Crystal; Space group; Functional; Result
Co2Rh3; R-3m; PBEsol; "density of states within about 0.2 eV of the Fermi energy 1.296 states/eV per atom; spin polarization around the Fermi energy -12.51 %; largest atomic spin magnetic moment 1.818 Bohr magnetons"
AsBeRb; P6_3/mmc; mBEEF; volume per atom 24.6 A^3/atom